Calculations on a surface Pd atom (bonded to 9 Pd, and to Mo of the adsorbate; 0.1 Å above the adsorbate-free surface's top heavy atom) beside intact adsorbed MoO2Cl2 on uncovered (111) face of palladium (adsorbed at an areal density of 0.95/nm²) with RPBE ΔSCF on r2SCAN+rVV10 geometries (remark: its lab check passed, but had no case like this; at best metastable, as a reacted form is lower) yield a Pd 3d5/2 binding energy (referenced to the Fermi level, calibrated to one measured line) of 335.68 eV and a ΔBE(Pd 3d5/2) vs. the substrate peak of 0.59 eV.